Calculated properties

PBE predicts that a (1 0 0)-oriented surface of t-ZrO2 (5.4 Å film) (remark: doubtful: it includes the strain energy of another functional's geometry) has a surface energy σ of 1.61 J/m^2. Experimentally, ZrO2 (tetragonal, P42/nmc) has a mean surface energy of 0.9 J/m² (nanostructure, surface enthalpy, nanocrystalline samples, area from XRD crystallite size, oxide melt solution calorimetry). PET-OMat-S (machine-learned potential) gives a (1 0 0)-oriented surface of YB4 in P4/mbm, no. 127 (3.5 Å film) a surface energy σ of 1.86 J/m^2. PBE+D3(BJ) predicts that the (11-20) surface of Ga2TeSe in R-3m (5.9 Å film) (remark: doubtful: it includes the strain energy of another functional's geometry) has a surface energy σ of 0.62 J/m^2. r2SCAN+rVV10 predicts that the (110) surface of PbSn4Se5 in I4/mmm (9.0 Å film) (remark: doubtful: it includes the strain energy of another functional's geometry) has a surface energy σ of 0.34 J/m^2. PET-MAD-S 1.6+D3(BJ) (machine-learned potential) predicts that a (11-20)-oriented surface of InGaSb2 in P3m1, no. 156 (6.7 Å film) has a surface energy σ of 0.57 J/m^2. PBEsol predicts that a (11-20)-oriented surface of Si3C in R3m, no. 160 (4.9 Å film) has a surface energy σ of 1.18 J/m^2. PET-OMat-S (machine-learned potential) gives the (11-20) surface of Al5P4As in R3m (3.9 Å film) a surface energy σ of 0.67 J/m^2. r2SCAN predicts that a (0 1 0)-oriented surface of Ta2NbN3 in Imm2, no. 44 (13.5 Å film) (remark: doubtful: it includes the strain energy of another functional's geometry) has a surface energy σ of 3.32 J/m^2. PET-OMat-S (machine-learned potential) gives a (10-10)-oriented surface of Sc2GaN3 in P-3m1, no. 164 (10.9 Å film) a surface energy σ of 2.49 J/m^2. PBE predicts that a (0 1 0)-oriented surface of Ge2SiC3 in Cm, no. 8 (9.6 Å film) has a surface energy σ of 1.07 J/m^2. PBEsol predicts that the (10-10) surface of MoN in P63/mmc (7.4 Å film) has a surface energy σ of 2.37 J/m^2. rVV10 predicts that the (11-20) surface of RuIr in P-6m2 (6.8 Å film) (remark: doubtful: it includes the strain energy of another functional's geometry) has a surface energy σ of 3.39 J/m^2. PBE gives a (11-20)-oriented surface of Zn2SSe in P3m1, no. 156 (5.9 Å film) a surface energy σ of 0.33 J/m^2. SevenNet-0 (machine-learned potential) predicts that a (1 0 0)-oriented surface of BaSrZr2O6 in I-42m, no. 121 (11.6 Å film) has a surface energy σ of 1.01 J/m^2. r2SCAN predicts that a (1 0 0)-oriented surface of TiMoCo2Si2 in Pmn2_1, no. 31 (7.2 Å film) (remark: doubtful: it includes the strain energy of another functional's geometry) has a surface energy σ of 3.12 J/m^2. MACE-MPA-0 (machine-learned potential) gives a (10-10)-oriented surface of MgAl in R-3m, no. 166 (3.5 Å film) a surface energy σ of 0.81 J/m^2.